{"formula": "Bi4Ge3O12 (110)/Bi4Si3O12 (110) heterojunction", "xc": "r²SCAN+rVV10 with HSE06 band edges", "ΔEv (film relative to the substrate) [eV]": 0.284, "ΔEc (film relative to the substrate) [eV]": 0.0313}
{"formula": "I-42d ZnGeAs2(110) on F-43m SiGe(110)", "xc": "r²SCAN+rVV10 with HSE06 band edges", "ΔEv (film relative to the substrate) [eV]": -0.196, "ΔEc (film relative to the substrate) [eV]": -0.183}
{"formula": "TiO2 (101) (P42/mnm)/ZnV2O6 (001) heterojunction", "xc": "r²SCAN+rVV10 with HSE06 band edges", "ΔEv (film relative to the substrate) [eV]": 1.12, "ΔEc (film relative to the substrate) [eV]": 0.915}
{"formula": "P63mc GaN(10-10) on Pmc21 AlInN2(110) [wurtzite (10-10)], fit 2", "xc": "r²SCAN+rVV10 with HSE06 band edges", "ΔEv (film relative to the substrate) [eV]": 0.0488, "ΔEc (film relative to the substrate) [eV]": 0.733}
{"formula": "RbCl (110)/HfSiO4 (100) heterojunction, coincidence cell 3", "xc": "r²SCAN+rVV10 with HSE06 band edges", "ΔEv (film relative to the substrate) [eV]": 0.756, "ΔEc (film relative to the substrate) [eV]": -0.242}
{"formula": "SrBiO3 (011)/TbVO4 (110) heterojunction", "xc": "r²SCAN+rVV10 with HSE06 band edges", "remark": "4f levels left out", "ΔEv (film relative to the substrate) [eV]": 2.42, "ΔEc (film relative to the substrate) [eV]": -0.942}
{"formula": "hexagonal GaN (10-10)/TeO3 (01-12) heterojunction", "xc": "r²SCAN+rVV10 with HSE06 band edges", "ΔEv (film relative to the substrate) [eV]": 1.70, "ΔEc (film relative to the substrate) [eV]": 1.75}
{"formula": "KLaO2 (0001)/RbNdO2 (0001) heterojunction, coincidence cell 3", "xc": "r²SCAN+rVV10 with HSE06 band edges", "remark": "4f levels left out", "ΔEv (film relative to the substrate) [eV]": 0.345, "ΔEc (film relative to the substrate) [eV]": 0.686}